Compound & Space group & System & Theory & Result \\
\hline
WTaN$_{2}$ & Imm2 & neutral N vacancy defect (Vac$_\text{N}$), periodic cell with 32 atoms & DFT (LDA) & density of states within about 0.4 eV of the Fermi level 0.315 states/eV per atom \\
Ti$_{2}$WMoS$_{8}$ & P3m1, #156 & As dopant on a S site (site 5 of 8), sublattice concentration 1/24 & PBE+D3(BJ) & lattice constant a 3.230 Å; lattice constant c 23.55 Å; mean distance from the doped site to its 3 nearest neighbours 2.553 Å; change in volume per atom -0.225 % \\
TaSi4C5 & P3m1 & As substituting for C (site 5 of 5), 1 in 20 & DFT-PBEsol & lattice constant a 3.161 Å; lattice constant c 13.26 Å; mean distance from the doped site to its 4 nearest neighbours 2.233 Å; change in volume per atom 3.276 % \\
wurtzite LiF & - & S replacing F (S$_\text{F}$), sublattice concentration 1/18 & r2SCAN+D3(BJ) & net spin moment of the cell 1 μB; largest spin moment on one atom 0.459 μB \\
CuTi & - & (100)-oriented film, ca. 8 Å thick, outermost copper exchanged for cobalt & vdW-DF-cx & density of states within about 0.2 eV of the Fermi level 1.121 states/eV per atom; spin polarisation near the Fermi level -7.89 %; largest spin moment on one atom 0.291 μB \\
Mg3ZnS4 & Pm-3m & - & DFT-PBEsol & volume 17 Å³/atom \\
WGeSi & Fmm2 & neutral Ge-on-Si antisite (next to 3 Ge, 2 Si and 5 W), 27-atom cell & DFT (LDA) & density of states within about 0.4 eV of the Fermi level 0.220 states/eV per atom \\
Cu$_{2}$SrAs$_{2}$ & I4/mmm & (101) surface plane, 11.6 Å thick & DFT-PBEsol & work function 4.7 eV \\